Computed values

compound & symmetry & case & theory & remark & surface energy γ [J/m²] \\
\hline
Ba$_{2}$GaSnAs(0 1 0) & No. 11 & 4.6 Å film & HSE & doubtful: it includes the strain energy of another functional's geometry & 0.6 \\
ScAu$_{8}$Ga$_{2}$(0 0 1) & No. 12 & 6.5 Å film & GGA-PBEsol & - & 0.9 \\
CaMg$_{5}$La$_{4}$(1 1 0) & No. 123 & 11.1 Å film & HSE & doubtful: it includes the strain energy of another functional's geometry & 0.8 \\
PtNi4Cu4 & I4/mmm & (100) surface, 15.2 Å film & EAM (force field) & - & 2.0 \\
MgCN$_{2}$(10$\bar{1}$0) & No. 166 & 5.6 Å film & r²SCAN+rVV10 & doubtful: the cells may differ in a second way, such as a distortion that only some of them made, so their differences needn't come from the stated change & 1.4 \\
Mg2NbPd3 & P4/mmm & (101) surface, 8.5 Å film & GGA-PBEsol & - & 1.8 \\
V$_{5}$Se$_{2}$S$_{2}$(0 0 1) & No. 12 & 19.3 Å film & HSE & doubtful: it includes the strain energy of another functional's geometry & 0.7 \\
Mg2CuAl & P63/mmc & (0001) surface, 12.6 Å film & GGA-PBEsol & - & 0.8 \\
Rb$_{2}$HgGeSe$_{4}$(0 0 1) & No. 121 & 13.8 Å film & GGA-PBEsol & - & 0.6 \\
CdPo(1 1 0) & No. 216 & 14.2 Å film & GGA-PBEsol & - & 0.2 \\
AgBiOSe(1 0 1) & No. 129 & 7.3 Å film & r²SCAN+D3(BJ)-ATM & - & 0.8 \\
IrCoCuAl & F-43m & (110) surface, 4.1 Å film & HSE03 & doubtful: it includes the strain energy of another functional's geometry & 1.7 \\